DFT results

Formula & Symmetry & Theory & Remark & ΔH$_{mix}$ relative to SnGe$_2$SiO$_8$ (Pm) and SnHf$_2$SiO$_8$ (Pm) [meV/atom] \\
\hline
SnHfGeSiO$_8$ & Pm, monoclinic & PBEsol & doubtful: the cell and its end members may not have kept one structure & 15.67 \\